Within GGA-PBE, CuCr3Er2 (#65) is found to have a mean atomic volume of 19 A^3/atom.
Within GFN1-xTB (tight binding), Ga3PAs2 (#8) is found to have a mean atomic volume of 23 A^3/atom.
Within r²SCAN, ZrSiC2 (#156) (+1.6% (0001) biaxial strain) is found to have a mean atomic volume of 14 A^3/atom.
Within GGA-PBEsol, NiCo2Si6 (#139) (-1.2% (001) biaxial strain) is found to have a mean atomic volume of 12 A^3/atom.